Calculated properties

Q: What does r2SCAN+rVV10 give for the reaction SiHCl3(g) → SiCl3* + H* (dissociative adsorption) at two top atoms that surface each other across a trough (bare Si and bare Si) on Si(110) surface with all other surface sites capped by H (1.25 nm² cell)?
A: The Si-Si distance at the transition state (a bond that the reaction forms) is 3.45 Å, the H-Si distance at the transition state (a bond that the reaction forms) is 1.95 Å, the Si-H distance at the transition state (a bond that the reaction breaks) is 1.58 Å and the lower bound on the transition state's imaginary frequency is 620 cm-1.